DFT results

[DFT-r2SCAN] Cd1 S3 Zn2 in Cc: average electron effective mass = 0.19 mₑ
[r2SCAN+U] TlSbF6 (thallium hexafluoroantimonate) in R-3m: shear modulus of elasticity = 8 GPa, modulus of elasticity in tension = 20 GPa
[rev-vdW-DF2] Bi1 Br32 Ga8 Ge3 in C2/m: mean atomic volume = 33.1 A^3/atom
[r2SCAN+rVV10] Dy2InTe in Cmcm: formation energy from the elements = -1.14 eV per atom